{"compound": "MgHfRh4Zn2", "space_group": "P4/mmm, no. 123", "system": "P4/mmm ordering, 33% unlike pairs", "method": "r2SCAN", "average volume per atom [Å^3/atom]": 14.5}
{"compound": "Au2CdGeTe4", "space_group": "Amm2", "method": "PBEsol", "average volume per atom [Å^3/atom]": 31.0}
{"compound": "Lu3InC", "space_group": "Pm-3m, no. 221", "method": "PBEsol", "average volume per atom [Å^3/atom]": 21.0}
{"compound": "C2H8BrNOGe", "space_group": "P-1, no. 2", "system": "under 4.5 GPa", "method": "vdW-DF2", "average volume per atom [Å^3/atom]": 9.7}
{"compound": "BaSrW2O8", "space_group": "I-4", "method": "TPSS", "average volume per atom [Å^3/atom]": 16.1}
{"compound": "LaNiAl", "space_group": "C2/m, no. 12", "method": "PBEsol", "average volume per atom [Å^3/atom]": 20.2}
{"compound": "MgPbS2", "space_group": "Pmc2_1, no. 26", "method": "HSE06", "average volume per atom [Å^3/atom]": 28.2}
{"compound": "NbGa", "space_group": "Pnma, no. 62", "method": "PET-OMat-S (machine-learned potential)", "average volume per atom [Å^3/atom]": 16.9}